DFT results

r²SCAN run on Rb6Cu3MnTa2Se4S8 in Fddd, No. 70 finished: bulk modulus = 20 GPa
r2SCAN+rVV10 run on K2Sc9Te10 in P-3m1, No. 164 (remark: the magnetic order is undecided) finished: highest magnetic moment on any atom = 0.54 Bohr magnetons, magnetic polarization J = 0.03 T, abs(P(EF)) = 12 %, FM stabilisation energy against the most favourable competing order = 0.0 meV per magnetic atom
r²SCAN run on TmMg2 Laves phase finished: bulk modulus = 47 GPa
r2SCAN+U run on Mn2CrSbO6 in P21, (10-1) surface finished: surface energy = 1.08 J/m^2